At the DFT (PBEsol) level, Ni4Al3In5 (P-43m) shows a highest Γ-point phonon frequency of the simulation cell of 250.4 1/cm and a ΔE_mix vs. Fm-3m NiIn2 and Fm-3m NiAl2 of 52.93 meV/atom.
According to MACE-MPA-0 (machine-learned potential), C4 Ti3 W1 (Pmm2) (remark: without LO-TO splitting) has a highest optical phonon frequency at Γ of 616 1/cm.